Task: estimate the r²SCAN+rVV10 result for Ga6LiSi [R-3m].
Answer: net magnetic moment 0.00 μB per atom

Q: What does DFT (r2SCAN) give for V2Ga4O11 [P213]?
A: The net magnetic moment is 0.00 μB per atom.

Q: What does r²SCAN+rVV10 give for SnPd2YCaLi2Sb [P-4m2]?
A: The net magnetic moment is 0.00 μB per atom.

Q: What does DFT (r2SCAN) give for LiNi12O13 [R-3m]?
A: The net magnetic moment is 0.00 μB per atom.